Simulation summary

crystal  space group  case  method  remark  result  experiment
non-crystalline SiO2 with 4.1 surface OH per nm²  -  reaction O-H* + O-ZrCl3* → (O)2ZrCl2* + HCl (later ligand exchange; following O-H* + ZrCl4 → O-ZrCl3* + HCl; the grafted Zr is bonded to one O and one OH of the surface), 1.45 nm² cell  transition-state theory on ωB97M-V//r²SCAN+rVV10 with a CCSD(T) cluster correction  r2SCAN+rVV10 missed its lab check on barriers; a higher saddle may lie on the way; one patch of a glass that a learned potential made; the products lie above the transition state; the saddle may be that of another motion  log10 of the rate constant in s⁻¹ at 100 °C 6.4; log10 of the rate constant in s⁻¹ at 200 °C 7.7; log10 of the rate constant in s⁻¹ at 300 °C 8.6; log10 of the rate constant in s⁻¹ at 400 °C 9.2  -
formation of [SbCl(OH)5]⁻ from [Sb(OH)6]⁻, Cl⁻ and H⁺ in aqueous solution with release of H2O  -  -  ωB97M-V/SMD//B3LYP-D4 with no outer waters and a literature proton hydration energy  not checked against measurements, and ωB97M-V/SMD's mean absolute error on binding constants is 8.1 log units  decadic logarithm of K_eq at 25 °C 7.3; standard Gibbs free energy of reaction at 25 °C -41.4 kJ/mol  -
gaseous Pt(CO)3  -  name: tricarbonylplatinum  ωB97M-V without VV10//ωB97X-D3(BJ)  -  dipole moment 0.00 D  -
regular C-C bond with added F near the interface of SiO2 on the polar faces of 4H-SiC (model 4)  -  1.1 Å into the 4H-SiC from interface 1, the Si face, (0001), of 4H-SiC against SiO2  HSE06 hybrid DFT  one site in one model; the passivant doesn't stay bonded at the defect; not checked against measurements  binding energy with respect to atomic F (positive = exothermic binding), q = -1 → -1 5.36 eV; F removal energy referenced to the free atom at E_F = (E_c + E_v)/2 of 4H-SiC (positive if bound) 2.58 eV; energy cost of removing the bound F as a free atom with E_F at the conduction band edge of 4H-SiC 4.15 eV  -
the gas-phase dissociation TeO2Br → TeOBr + O  -  -  PBE0-D3(BJ)//ωB97X-D3(BJ)  not checked against measurements  BDE(0 K) 2.37 eV  -
freestanding ZrO2 membrane with (101) faces and 8 cation layers, derived from the polar oIII polymorph (Pca2_1)  -  polar axis c, with 1 × (Cl⁻ added on the positive face and H⁺ added on the negative face) per 37 Å² cell  r²SCAN+rVV10  not checked against measurements  surface excess stress parallel to the cell edge of length 5.06 Å (positive values indicate tension) 0.48 N/m; surface stress ⊥ 5.06 Å cell edge (+ tensile, − compressive) 3.21 N/m; absolute in-plane shear surface stress parallel to the 5.06 Å cell edge 1.06 N/m  -
bond-breaking step NH3* → NH2* + hydrogen adatom on molybdenum (110) with a preadsorbed C6H6 density of 1.1 nm⁻²  -  1.75 nm² cell  optB88-vdW//rev-vdW-DF2  the same calculation in rev-vdW-DF2 missed its lab check on clean surfaces' barriers; the clean surface's cell may differ in width  coverage-induced shift of the transition-state energy from its clean-surface value, both relative to the gas phase 0.10 eV  -
an extra Co atom in hydrogenated amorphous silicon carbide (SiC:H) with 42% H  -  mean over cells' lowest sites  HSE06 on r²SCAN geometries  not checked against measurements; the glass is a bond-switching model  (0/1-) CTL above the VBM 2.49 eV  -
polar orthorhombic Hf0.5Zr0.5O2 (space group 29) with a cation-site Ce fraction of 6.25%  -  (111) film at -3% biaxial strain, one quasi-random Hf15Zr15Ce2O64 cell, single domain, axis 1 the long one and 3 along the polarization as counted from fluorite  DFT (PBEsol)  not checked against measurements  stiffness matrix element C11 419 GPa; stiffness matrix element C22 402 GPa; stiffness matrix element C33 377 GPa; stiffness matrix element C23 143 GPa; stiffness matrix element C13 148 GPa; stiffness matrix element C12 185 GPa  -
reaction dmpd* → CH3C(CH2)CC(CH2)CH3* + H* on Ru(10-11)  -  dmpd: 2,4-dimethylpentadienyl  rev-vdW-DF2  -  carbon-hydrogen distance in the activated complex (bond being broken) 1.63 Å; rigid-slab imaginary frequency at the first-order saddle point, given as a positive number 804 1/cm; net adsorbate charge at the transition state from Bader analysis -0.72 e; E_ZPE(TS) − E_ZPE(IS) -0.12 eV  -
O-site vacancy in amorphous quaternary In–Ga–Zn–O, In:Ga:Zn = 2:1:1  -  Fermi level at the conduction band minimum, against ½O2  HSE06 hybrid DFT  a learned potential made the glass; not checked against measurements  sample-to-sample standard deviation of the lowest-energy-site formation energy, charge state +2 0.14 eV; sample-to-sample standard deviation of the lowest-energy-site formation energy, charge state 0 0.26 eV  -
CdCl2-type CoCl2  R-3m  -  RPBE//rev-vdW-DF2  not checked against measurements; open d shells are described poorly without a U  ΔE_f -0.6 eV/atom  formation enthalpy -312.5 kJ/mol (hexagonal, 298 K)
reaction HCl + Y(OH)2(OYF2(H2O))(H2O) → YF2Cl(H2O) + Y(OH)3(H2O) in water  -  undissociated molecules at 1 mol/L in pure water, no explicit solvent  r²SCAN-D4/SMD//B3LYP-D4  checked against only a few measurements  ΔG of reaction (25 °C) -33.2 kJ/mol  -
aqueous reaction Si(NH2)F2-N(SiH3)2 + F⁻ (Si–N cleavage, SiN_x cluster model)  -  3 further explicit waters, etchant at 1 mol/L, associative path  ωB97M-V/SMD//B3LYP-D4  this method missed its lab check  G_rel of the reactant complex (RC) at 25 °C, with the infinitely separated reactants set to zero 26.4 kJ/mol; Gibbs energy of activation Δ‡G for TS1 measured from the isolated reactants (formation of the Si-F bond, 25 °C) 43.4 kJ/mol; G(first intermediate, adduct) − G(separated reactants) at 25 °C -13.7 kJ/mol; relative free energy ΔG of transition state 2 (Si–O bond making accompanied by 2 H transfers) at 25 °C with the separated reactants taken as zero 44.4 kJ/mol; Gibbs free energy change from the separated reactants to the second intermediate, an adduct, at 25 °C -40.8 kJ/mol; free energy of adduct intermediate IM3 with respect to the isolated reactants at 25 °C 24.5 kJ/mol  -
reaction Co(acac)* → Co(CH3C(O)CHC(CH2)O)* + H* on Al/Co-terminated CoAl(110)  -  acac: acetylacetonate  harmonic transition-state theory on r²SCAN+rVV10//rev-vdW-DF2  the same calculation in rev-vdW-DF2 missed its lab check on barriers; the energy of spin polarization is rev-vdW-DF2's; the program warned about an electronic state; the slab's lower magnetic state isn't used  200 °C forward rate constant, log10(k/s⁻¹) 5.6; 300 °C forward rate constant, log10(k/s⁻¹) 7.0; 400 °C forward rate constant, log10(k/s⁻¹) 8.0; log10(k_rev/s⁻¹) at 300 °C, per site at unit coverages 2.5  -
Si  -  platinum–sodium complex (Pt_{Si}–Na_{i}), net spin 1 μB at charge +2 and 0 μB at charge +1  DD-r²SCAN  the spin is unsure; the pair isn't bound at some charges  (2+/1+) CTL above the VBM 0.03 eV; (2+/1+) CTL below the CBM 1.12 eV  -
vapor-phase conversion of Sn(CH3)4 and AlH3 into SnH(CH3)3 and AlH2(CH3) by exchange of ligands  -  -  transition-state theory with Eckart tunneling on r²SCAN-D4//ωB97X-D3(BJ)  not checked against measurements  base-10 logarithm of the limiting high-pressure rate constant k_∞ in cm³ molecule⁻¹ s⁻¹ at 100 °C -14.6; base-10 logarithm of the limiting high-pressure rate constant k_∞ in cm³ molecule⁻¹ s⁻¹ at 200 °C -14.3; base-10 logarithm of the limiting high-pressure rate constant k_∞ in cm³ molecule⁻¹ s⁻¹ at 300 °C -14.1; base-10 logarithm of the limiting high-pressure rate constant k_∞ in cm³ molecule⁻¹ s⁻¹ at 400 °C -13.9  -
AlN  -  interstitial lithium (Li_{i})  r2SCAN meta-GGA  a lower state may be missing  number of unpaired electrons per defect of charge +1 0.0; number of unpaired electrons per defect of charge 0 1  -
homogeneous gas reaction in which RhCl(CO)2 oxidatively adds Si2H6 to afford Rh(SiH3)2Cl(CO)2  -  -  ωB97M-V//ωB97X-D3(BJ)  -  Eckart tunnelling factor κ at 100 °C for the highest TS 1; Eckart tunnelling factor κ at 200 °C for the highest TS 1; Eckart tunnelling factor κ at 300 °C for the highest TS 1; Eckart tunnelling factor κ at 400 °C for the highest TS 1  -
tetragonal SrTiO3  I4/mcm  vacancy of Sr, charge -2  r2SCAN meta-GGA  -  Bader effective charge of an individual O atom at a distance of 2.7 Å from the defect center -1.26 e; ⟨q_Bader⟩ over 5 O atoms at 2.8 Å from the defect centre -1.26 e; ⟨q_Bader⟩ over 6 O atoms at 2.9 Å from the defect centre -1.27 e; ⟨q_Bader⟩ over 4 Ti atoms at 3.3 Å from the defect centre 2.29 e; ⟨q_Bader⟩ over 6 Sr atoms at 3.9 Å from the defect centre 1.62 e; Bader effective charge of an individual O atom at a distance of 4.7 Å from the defect center -1.32 e  -
4H-SiC  P63mc  B on C's site next to B on C's site, in its lowest form at each charge  HSE06 hybrid DFT  it may have changed its form; not checked against measurements  formation enthalpy change of the defect in charge state +1 with +2% equibiaxial strain in the (001) plane, Fermi energy at the valence-band edge -195 meV  -
amorphous InGaZnO4 with an amorphous SiO2 overlayer  -  O atom (bonded to 1 Ga at 1.83 Å, 1 Zn at 2.03 Å and 1 In at 2.15 Å; 2.7 Å from the defect's centre; 3.9 Å into the amorphous InGaZnO4 from the interface) at an O vacancy with added H (charge +3; 1.8 Å into the amorphous InGaZnO4 from the interface) in a stack  HSE06 ΔSCF  atoms' shifts narrowly missed their lab check; one small model of the interface; includes a wider rearrangement of the stack; atoms move off their sites; the passivant doesn't stay bonded at the defect  O 1s core-electron binding energy shift (ΔCEBE), zeroed at the interior average of the amorphous InGaZnO4 film without the defect 0.52 eV  -
the aqueous cleavage of the Y-O bond of Y(OH)2(H2O)-OSi(OH)3 (a cluster model of a silicate of Y) by acid hydrolysis with H3O⁺  -  3 further explicit waters, etchant at 1 mol/L, hydrolysis  r²SCAN-D4/SMD//B3LYP-D4  this method missed its lab check; the metal has fewer neighbors than in many solids, so may react far more easily than its film; the metal may hold too few waters; ωB97M-V's barriers on metals are below measured ones; forms with a further bridge, which can be much lower, were left out  effective activation Gibbs energy at 25 °C (maximum rise above the lowest preceding minimum, reactants included) 31.2 kJ/mol; per-bond log10 TST rate (rate in s⁻¹) for 1 M etchant at T = 25 °C 7.3  -
low-density amorphous structure of InGaZnO4 at 5.24 grams per cubic centimetre  -  Ga atom (bonded to 4 O at 1.83 to 1.89 Å) (the lower in coupling of 2 such), defect-free, quenched sample 4  LAK on r²SCAN geometries  such values missed their lab check; a learned potential made the glass  C_Q (e²qQ/h) of ⁷¹Ga -8.3 MHz  -
amorphous In-Ga-Zn oxide (In:Ga:Zn = 10:1:1)  -  In atom (with a share of the trapped electrons; neighbours O at 2.12, 2.18, 2.31 and 2.33 Å; nearest metal In at 3.03 Å; 3.92 Å from the defect) at interstitial H (charge -1; as a hydroxyl; nearest metals In at 2.6 Å, In at 2.6 Å, In at 2.8 Å, In at 2.9 Å and In at 3.0 Å)  HSE06 on r²SCAN geometries  such values missed their lab check, which had only other elements; a learned potential made the glass; it may ionize in a larger cell; metals trap two of the electrons, and in HSE06 such forms are almost never as stable as charge +1; includes a lasting rearrangement of the glass  C_Q(¹¹⁵In) 203 MHz; asymmetry parameter of the nuclear quadrupole interaction 0.46  -
bare Pt(111)  -  reaction RuCpEt(CO)2 → Ru(C5H5)Et(CO)* + CO* (RuCpEt(CO)2 = dicarbonyl(cyclopentadienyl)(ethyl)ruthenium), 1.07 nm² cell, gas at 10 Pa  transition-state theory on optB88-vdW//r²SCAN+rVV10  r2SCAN+rVV10 missed its lab check on sticking probabilities; its electronic state is in doubt  log k (base 10, k in s⁻¹) for the surface reaction from the adsorbed state at 250 °C 8.9  -
reactant complex of the gas-phase protolysis Ir(C2H4)2Cp + HI → Ir(C2H4)2I + CpH  -  singlet  ωB97X-D3(BJ)  -  entropy with respect to the infinitely separated reactants (298 K, 1 bar) -137.6 J/(mol K); total Hirshfeld charge of the reactant 1 fragment 0.07 e  -
a-Si3N4 surface bearing 4.3 NH2 groups and 4.3 NH groups per nm²  -  H2O adsorbed on a full inhibitor layer of CF3COOH (bound by CF3COOH + NH2* → C2O2F3* + NH3; 3.4 per nm²), 1.16 nm² cell  transition-state theory on rev-vdW-DF2//r²SCAN+rVV10  r2SCAN+rVV10 missed its lab check on layers' densities and losses; one patch of a glass that a learned potential made; the slab has a lower form  Arrhenius E_des for intact molecular desorption at 250 °C 0.46 eV; log10(k_des/s⁻¹) for molecular desorption at 150 °C 9.7; log10(k_des/s⁻¹) for molecular desorption at 250 °C 10.8; log10(k_des/s⁻¹) for molecular desorption at 350 °C 11.5; log10(k_des/s⁻¹) for molecular desorption at 450 °C 12.0  -
5-layer stack of WS2 in AbA BcB CaC AcA CaC stacking  -  sites lettered from the bottom, anions in capitals  r²SCAN+rVV10  not checked against measurements  atom-averaged electrostatic potential of layer 5 minus that of layer 4 (counting from the bottom) -6.9 mV; number of electrons transferred per unit area from layer 4 to layer 5 above it 0.07 ×10¹² cm⁻²  -
O vacancy near the interface of SiO2 on polar GaN surfaces  -  1.4 Å into the amorphous SiO2 from interface 2, the N face, (000-1), of GaN against SiO2, at a site bonded to 2 Si  HISS  one site in one model; includes a wider rearrangement of the stack; not converged with the cell's size; the same calculation in HSE06 missed its lab check  trap energy E_T − E_V for the +2/0 transition, with respect to the GaN valence band 2.82 eV  -
vapor-phase conversion of MoO2I2 and BH3 into MoH(O)2I and BH2I by exchange of ligands  -  -  PBE0-D3(BJ) on a saddle from the learned potential OrbMol-v2  not checked against measurements; DFT didn't confirm this saddle  electronic energy of the transition structure in step 2 of the 2-step singlet mechanism referenced to the isolated reactants -33.2 kJ/mol  -
pseudomorphic Ru film on TiN(111), with the next N layer fully replaced by O  -  -  RPBE  the same calculation in r2SCAN+rVV10 missed its lab check on wetting; an idealized termination  layer 1 addition energy per atom, relative to the equilibrium bulk metal (negative: wets) 2.65 eV; film growth energy per atom for monolayer 2, referenced to the relaxed bulk metal -0.27 eV; film growth energy per atom for monolayer 3, referenced to the relaxed bulk metal 0.23 eV; Δγ = (E_ML/sub − E_sub − N E_bulk)/A 5.50 J m-2; mean adatom binding energy in the first ML, gas-phase atom reference (positive = bound) 3.33 eV  -